DFT results

Within PBEsol, the neutral Zr_In defect in trigonal CInNZr₃ (P3̄m1) (36-atom cell) is found to have a N(E) within ~0.4 eV of E_F of 0.436 states/eV per atom.

hexagonal Si₂Y(101̄1) surface (10.4 Å film) was studied in r2SCAN, where its N(E) within ~0.2 eV of E_F equals 0.417 states/eV per atom.

Within PBEsol, monoclinic GePdPtSi₃V₆ (Pm) is found to have an enthalpy of formation of -0.44 eV/atom.

The Cu_Ni defect in tetragonal NiRuW₂ (P4/mmm) (1 in 8) was studied in MACE-MPA-0 (machine-learned potential), where its substitution energy E_sub equals 0.85 eV.

tetragonal Hf₃In₄ (P4/mbm) was studied in r2SCAN, where its unit-cell edge length a equals 10.21 Å, its cell parameter along the c axis equals 3.113 Å, its crystal density equals 10.18 g/cc, its mean nearest-neighbor separation equals 3.049 Å and its mean Hf–neighbor distance (10 nearest neighbors) equals 3.094 Å.

Within HISS, spinel FeO₄V₂ is found to have a maximum atom-resolved spin moment of 3.495 μ_B.

Within r2SCAN, monoclinic Sn₄Sr (C2/c) is found to have a N(E) within ~0.4 eV of E_F of 0.449 states/eV per atom.

Within r2SCAN, the Mn_Ta defect in orthorhombic HfNb₆Ta (Amm2) (25% Mn) is found to have a unit-cell edge length a of 4.639 Å, a unit-cell parameter b of 6.685 Å, a cell parameter along the c axis of 9.411 Å, a mean dopant–neighbour distance over the 14 closest atoms of 3.009 Å and a relative change in volume per atom of -1.449 %.